{"formula": "Fe₇CuAl₁₄", "sg": "P4/mmm, no. 123", "xc": "r²SCAN", "calculated density [g cm⁻³]": 4.99, "signed distance to the hull of all other phases (positive above) [meV atom⁻¹]": 4, "crystal binding energy relative to isolated atoms [eV/atom]": 4.20, "electronic DOS g(EF) [per eV per atom]": 0.10}
{"formula": "Mn₃FeC", "sg": "Pm3̄m, no. 221", "xc": "r²SCAN", "remark": "the magnetic order is undecided", "maximum on-site magnetic moment [μ_B]": 3.19, "Js [T]": 0.00, "Fermi-level spin polarization magnitude [%]": 0.00, "energy change from FM to the most stable non-FM ordering [meV per magnetic atom]": -1}
{"formula": "Co₃Ni₄Pt", "sg": "P4/mmm, no. 123", "case": "(201) surface plane", "xc": "LDA", "work function Φ [eV]": 5.50}
{"formula": "Sm₄EuNi₃C", "sg": "P2₁/m, no. 11", "xc": "r²SCAN", "remark": "4f moments left out; the magnetic order is undecided", "net spin moment [μB/atom]": 0.00}
{"formula": "CrTeI", "sg": "P2₁/m, no. 11", "xc": "r²SCAN", "μ_0M (r2SCAN) [T]": 0.00}
{"formula": "Li2TiF6", "sg": "P-31c", "xc": "HSE", "calculated smallest direct gap [eV]": 7.12}
{"formula": "LiMnP", "sg": "R3̄m, no. 166", "xc": "LDA+U", "spin-spiral twist rate from the generalised Bloch theorem [° per nm]": 305}
{"formula": "SrInAlO₄", "sg": "P1, no. 1", "xc": "r²SCAN", "calculated density [g cm⁻³]": 4.57, "signed distance to the hull of all other phases (positive above) [meV atom⁻¹]": 108, "crystal binding energy relative to isolated atoms [eV/atom]": 5.41}